Simulation summary

Q³ α-cristobalite SiO₂(101) surface (4.9 SiOH nm⁻²), band of the symmetric N-C stretch of CH3 bonded to N (3 modes per cell) at the reacting site after the step Hf-O-H* + Zr(NMe2)4 → Hf-O-Zr(NMe2)3* + HNMe2 (earlier: HfCl4 binds at O-H and loses Cl as HCl, then H2O replaces the grafted group's Cl with OH, releasing HCl (three times)), 1.6 nm² cell | r2SCAN+rVV10 (remark: such values missed their lab check in r2SCAN+rVV10; the product may have lower forms) | harmonic wavenumber (intensity-weighted mean): 971 cm-1 | harmonic wavenumber with D in place of H: 840 cm-1